Simulation summary

calcium iridium germanide Ca3Ir4Ge4 (space group I-43m) / DFT-r2SCAN / shear modulus G 45.0 GPa / Young's modulus 121 GPa / negative ratio of transverse to axial strain 0.35 / density ρ 8.99 g/cm3 / hydrostatic bulk modulus 132 GPa / elastic anisotropy index Aᵁ 0.00
AgCrF5 (space group C2/m) / r2SCAN+U / effective mass of holes in the b direction 3.8 m0 / m_h at 2° to [100] 21 m0
palladium platinum antimonide Pd4Pt4Sb (space group I4/mmm) / DFT-r2SCAN / resistivity–mean free path product along the worst axis 9.89 ×10⁻¹⁶ Ω m²
Nb-V-Fe compound NbVFe (space group Imma) / DFT-r2SCAN / average volume of niobium atoms by Bader partitioning 15.9 Å^3 / average volume of vanadium atoms by Bader partitioning 12.1 Å^3 / average volume of iron atoms by Bader partitioning 14.7 Å^3